Calculated properties

Within r²SCAN+U, FrNiFeF6 [Imma] is found to have an average QTAIM charge of Fr of 0.96 e, an average QTAIM charge of Ni of 1.52 e, an average QTAIM charge of Fe of 2.15 e and an average QTAIM charge of F of -0.77 e. Fe5GaAl2 [I4/mmm, #139] was studied in r2SCAN, where its average QTAIM charge of Fe equals -0.50 e, its average QTAIM charge of Ga equals -0.12 e and its average QTAIM charge of Al equals 1.31 e. CrRu3 [Pmm2] was studied in r2SCAN, where its average QTAIM charge of Cr equals 0.80 e and its average QTAIM charge of Ru equals -0.27 e. Sc6Rh5Pt [Cmmm, #65] was studied in r2SCAN, where its average QTAIM charge of Sc equals 1.59 e, its average QTAIM charge of Rh equals -1.54 e and its average QTAIM charge of Pt equals -1.85 e. Within r2SCAN, SrCaZnSi3 [Fmmm] is found to have an average QTAIM charge of Sr of 1.33 e, an average QTAIM charge of Ca of 1.39 e, an average QTAIM charge of Zn of -0.36 e and an average QTAIM charge of Si of -0.78 e. Within r²SCAN+rVV10, CsAuS3 [C2/c] is found to have an average QTAIM charge of Cs of 0.84 e, an average QTAIM charge of Au of 0.04 e and an average QTAIM charge of S of -0.29 e. RuPd8 [I4/mmm, #139] was studied in r2SCAN, where its average QTAIM charge of Ru equals 0.47 e and its average QTAIM charge of Pd equals -0.06 e. La2Ag3Zn4Al [P-4m2] was studied in r2SCAN, where its average QTAIM charge of La equals 1.55 e, its average QTAIM charge of Ag equals -0.78 e, its average QTAIM charge of Zn equals -0.32 e and its average QTAIM charge of Al equals 0.54 e. Within r2SCAN, NaGeS2 [P2/m] is found to have an average QTAIM charge of Na of 0.86 e, an average QTAIM charge of Ge of 1.04 e and an average QTAIM charge of S of -0.95 e. Within r²SCAN+rVV10, C20H10O2 [C2/c] is found to have an average QTAIM charge of C of 0.09 e, an average QTAIM charge of H of 0.06 e and an average QTAIM charge of O of -1.18 e. Within r²SCAN+rVV10, Na2U2PuSe6 [C2/m, #12] is found to have an average QTAIM charge of Na of 0.86 e, an average QTAIM charge of U of 1.92 e, an average QTAIM charge of Pu of 1.72 e and an average QTAIM charge of Se of -1.21 e. Within r2SCAN, SrSb2O6 [P6_3/mcm, #193] is found to have an average QTAIM charge of Sr of 1.72 e, an average QTAIM charge of Sb of 3.05 e and an average QTAIM charge of O of -1.30 e.